Simulation summary

1. HfMgPt2Sb2 (I-42d): PBE net magnetic moment 0.00 μB/atom
2. Mn2TlPb2As2 (I4mm): r2SCAN net magnetic moment 0.00 μB/atom